Compound, Symmetry, Theory, Cohesive energy [eV atom⁻¹], measured
Na2CN2, C2/m, AFQMC, 4.425, -
SrAs2SeS3, P1, AFQMC, 3.503, -
CaPbTe2, R-3m, AFQMC, 3.629, -
Ba2H3Br, P-3m1, AFQMC, 3.184, -
Bi2S2BrI, Pmm2, AFQMC, 2.843, -
BeTe, F-43m, AFQMC, 3.492, cohesive energy 661 kJ/mol (heats of formation)
As2SeSCl2, Pm, AFQMC, 2.770, -
AlAsSe3, C2/m, AFQMC, 3.372, -
CuSiPS, R3m, AFQMC, 4.162, -
SiCl4, I-42m, AFQMC, 3.489, -
BeAl2SiP4, I-42m, AFQMC, 4.267, -
LiTe, P-1, AFQMC, 2.854, -